Simulation summary

Compound  System  Theory  Remark  Result
hydroxylated monoclinic HfO2(-111), with 2.3 terminal OH and 2.3 bridging OH per nm²  surface Hf atom (bonded to 6 O, and to N of the adsorbate; 1.8 Å below the adsorbate-free surface's top heavy atom; one of 2 alike) beside the adsorbed product of the step O-Zr(NMe2)3* + H2O → O-Zr(NMe2)2(OH)* + HNMe2 (earlier: Zr(NMe2)4 binds at O-H and loses NMe2 as HNMe2), coverage 0.76 per nm²  r2SCAN+rVV10  the product may have lower forms  shortest Hf-O bond distance 2.08 Å; max. Hf-O bond distance 2.28 Å; Hf(surface)-N(adsorbate) bond distance 2.37 Å
beta-gallium oxide  nearest-neighbor Ca_Ga–Cl_O pair, charge +1, spin 1/2, on the O site with 3 Ga at a mean 1.91 Å and the Ga site with 6 O at a mean 2.00 Å, about C1 symmetry, nucleus: Ga with 4 O at 1.81 to 1.91 Å, 1.91 Å from the atom with the most spin  HSE06  the isotropic part lacks core polarization  gallium-69 hyperfine parameter along the principal axis of weakest coupling -76.0 MHz; ⁶⁹Ga principal hyperfine coupling constant (second largest in magnitude) -81.3 MHz; principal value of A(⁶⁹Ga) with the greatest magnitude -83.8 MHz
hydroxylated α-cristobalite SiO2(101) (single silanols, 4.9 OH/nm²)  Si atom (in C5H14OSbSeSi; bonded to 3 C and Se) of the adsorbed product of the step O-Sb(OEt)2* + Se(SiMe3)2 → O-Sb(OEt)(Se(SiMe3))* + SiMe3(OEt) (earlier: Sb(OEt)3 binds at O-H and loses OEt as EtOH), coverage 0.61 per nm²  r2SCAN on r2SCAN+rVV10 geometries  the product may have lower forms; less sure, as electrons probably drifted into a level that the hole pulls down  final-state partial charge on Si from Bader analysis, including the charge of the core hole 1.54 e; Bader electron gain ΔN of the adsorbate in response to core ionization (overestimates the transferred charge) 0.08
adsorbate-free β-Si3N4(0001)  surface N atom (bonded to H and 2 Si; 0.3 Å below the adsorbate-free surface's top heavy atom) beside reacted dicobalt hexacarbonyl tert-butylacetylene (split into C12H9Co2O6 (on N and Si) and H (on N)), coverage 0.67 per nm²  r2SCAN+rVV10  the surface is metastable, as it has a lower form; other products may be lower  d(N–H) 1.02 Å; shortest N-Si bond distance 1.67 Å; max. N-Si bond distance 1.77 Å
amorphous In-Ga oxide (In:Ga = 1:2)  H atom (neighbours Ga at 1.59 Å (which has 4 O); nearest O at 2.41 and 2.52 Å; H at 2.29 Å) at an O vacancy holding two H (charge 0; as two H on metals; the missing O was bonded to 3 Ga; nearest metals Ga at 1.9 Å, Ga at 2.3 Å, Ga at 2.4 Å, Ga at 2.9 Å and Ga at 3.0 Å)  HSE06 on r2SCAN geometries  such values missed their lab check, which had only other elements; a learned potential made the glass  ²H quadrupolar coupling constant (C_Q) 0.063 MHz; quadrupole asymmetry parameter η 0.25
zinc-blende gallium arsenide  nearest-neighbor S_As–H_i pair, charge +1, spin 1/2, about C3v symmetry, nucleus: As with 4 Ga at 2.44 to 2.45 Å, 8.52 Å from the atom with the most spin, mean of 3 alike  PBEsol on HSE06 geometries  this charge is never the stable one; rough, as it's sensitive to the k-mesh  ⁷⁵As nuclear quadrupole coupling constant -5.14 MHz
I-covered Al(100) at a coverage of 0.8 I atoms/nm², starting from the clean surface  reaction I(g) → I(surface), 1.27 nm² cell  r2SCAN+rVV10  this method missed its lab check  cumulative average reaction energy up to this coverage, starting from zero -2.47 eV
(CH3)2NNH2* → N(CH3)2* + NH2* on CH2CHCH2/Ru(0001) (CH2CHCH2 precoverage = 2.9 nm⁻²)  1.02 nm² cell  rev-vdW-DF2  this method missed its lab check on clean surfaces' barriers; any barrier to entering the layer is left out  energy of the activated complex relative to the reactant in the gas phase -0.68 eV